Calculated properties

* gas-phase ion-pair formation e⁻ + TiCpMe → TiCp⁺ + CH3⁻ + e⁻: B2GP-PLYP-D3(BJ)//ωB97X-D3(BJ) (remark: not checked against measurements) thermochemical reaction threshold ΔE(0 K) 8.52 eV
* surface reaction Al(N(CH3)2)Br2(ads) → AlBr2(ads) + N(CH3)2(ads) on Al-terminated γ-TiAl(110): optB88-vdW//rev-vdW-DF2 (remark: the same calculation in rev-vdW-DF2 missed its lab check) ETS − EIS, with the adsorbed reactant as initial state 0.86 eV, apparent activation barrier, referenced to the gas-phase reactant -1.67 eV
* gas-phase reaction Ag(allyl) → Ag + allyl: PBE0-D3(BJ)//ωB97X-D3(BJ) (remark: not checked against measurements) dissociation energy at 0 K 1.14 eV
* the gas-phase dissociative ionization e⁻ + Hf(NH2)2(NMe2) → Hf(NH2)(NMe2) + NH2⁺ + 2 e⁻: CCSD(T)//ωB97X-D3(BJ) (remark: not checked against measurements) thermochemical reaction threshold ΔE(0 K) 15.29 eV
* solution-phase exchange [Si(H2SiO4)(OH)3]⁻ + H4SiO4 ⇄ [Si(H2SiO4)(H3SiO4)(OH)2]⁻ + H2O (solvent: water), ligand, in any protonation state: silicate: DLPNO-CCSD(T)/CBS//B3LYP-D4 plus ωB97M-V/SMD solvation with no outer waters (remark: not checked against measurements, and ωB97M-V/SMD's mean absolute error on binding constants is 8.1 log units) logarithm of the equilibrium constant (log_10 K) at 25 °C 4.5
* one Ni atom on free-standing graphene with a Stone-Wales defect: rev-vdW-DF2 on r2SCAN+rVV10 geometries (remark: not checked against measurements) through-plane migration barrier across the sheet from the landing site 3.08 eV
* half-Heusler BiNiMg: r2SCAN+SOC (remark: not checked against measurements) product of bulk resistivity and electron mean free path, ρ₀λ, for constant mean free path 12.7 ×10⁻¹⁶ Ω m²
* the Nb adatom on Nb/Si-terminated C40 NbSi2(11-20), ideal cut, lowest-energy termination: r2SCAN (remark: not checked against measurements; a lower path may exist; uses lower magnetic states in which it wasn't relaxed; this ideal face wouldn't be stable in equilibrium) harmonic TST attempt frequency for the hop across [001] 3.3 THz, magnitude of the imaginary phonon frequency at the diffusion saddle point, across [001] 1.8 THz
* amorphous InGaZnO4 with 6.9 OH per 100 Å² of surface, reaction [C4H9S]* + Hf(NMe2)4 → NMe2* + [C4H9S]Hf(NMe2)3 (Hf(NMe2)4 = tetrakis(dimethylamido)hafnium) at a full inhibitor layer of butanethiol (bound by BuSH + OH* → C4H9S* + H2O; 5.2 per nm²), 1.16 nm² cell, gas at 10 Pa: transition-state theory on HSE06-D3(BJ)//r2SCAN+rVV10 (remark: not checked against measurements; a higher saddle may lie on the way; from a constrained structure, not a true saddle; one patch of a glass that a learned potential made; the separated products may be too high; the slab has a lower form; with estimated vibrations) lg(r_net / s⁻¹) per site, competing pathways excluded, T = 150 °C -28.7, lg(r_net / s⁻¹) per site, competing pathways excluded, T = 250 °C -24.3, lg(r_net / s⁻¹) per site, competing pathways excluded, T = 350 °C -21.3
* amorphous 1:1:4 indium-gallium-zinc oxide, O atom (bonded to 1 In and 3 Zn; 3.14 Å from the defect) at an O vacancy holding one H (charge +1; as H on metal; the missing O was bonded to 1 In and 3 Zn; nearest metals Zn at 1.9 Å, Zn at 1.9 Å, Zn at 1.9 Å, In at 2.4 Å and Zn at 3.4 Å): r2SCAN (remark: not checked against measurements; a learned potential made the glass; without the cell's charged background, about 0.2 eV higher per unit of positive charge; with the core hole its sign may differ) O 1s BE shift (initial state only) vs. mean O BE of the defect-free film 0.40 eV, initial-state chemical shift of the O 1s XPS binding energy from the same atom's defect-free value 0.16 eV
* Mo (Im-3m, No. 229), self-supporting film (orientation (110), thickness 0.89 nm), 4 atomic layers, 300 K, current along [1-1-1]: PBEsol on rescaled r2SCAN geometries (remark: not checked against measurements) G_ball/W 19.3 G₀/nm, ballistic conductance per unit area 1.69 ×10¹⁵ S/m², per-area ballistic conductance ratio (G/A)/(G/A)_bulk 1.31, σ/σ_bulk in the constant relaxation time approximation with τ = τ_bulk 1.06
* NH2⁻ + ZrCl fragmentation channel in DEA to gaseous ZrCl(NH2): ωB97M-V//ωB97X-D3(BJ) (remark: not checked against measurements; a ground state's spin is unsure) thermochemical reaction threshold ΔE(0 K) 3.79 eV
* Pca2₁ Hf0.5Zr0.5O2 with Ca on 6.25% and W on 6.25% of the cation sites, stress-free, one quasi-random Hf14Zr14Ca2W2O64 cell: r2SCAN (remark: not checked against measurements) ⟨ε∞⟩ 4.93
* RhF5 adsorbed on Si-terminated MnP-type RhSi(011) (axes b < a < c): rev-vdW-DF2 ΔZPVE on adsorption 0.01 eV, q_ads (Bader) -2.05 e, ΔΦ upon adsorption (1 adsorbate per 1.58 nm²) 1.26 eV, top harmonic vibrational frequency of the adsorbed species 552 cm⁻¹
* Si, complex formed by sodium in an interstitial position and gallium at a substitutional site, charge 0, atom: Ga with 4 Si at 2.33 to 2.48 Å and 1 Na at 2.50 Å, part of the defect: PBEsol ΔSCF on r2SCAN geometries (remark: such values missed their lab check, which had only other elements; one k-point can split like atoms by about 0.3 eV) Ga 2p XPS chemical shift vs. Ga on the Si site (q = -1) 0.53 eV
* S-decorated O vacancy near the interface of amorphous Al2O3 on amorphous InGaZnO4, 0.4 Å into the amorphous Al2O3 from interface 2: HSE06 (remark: one site in one model; this method missed its lab check) isotropic HFCC (17O) of the atom with the largest spin population, charge state +1 -126.8 MHz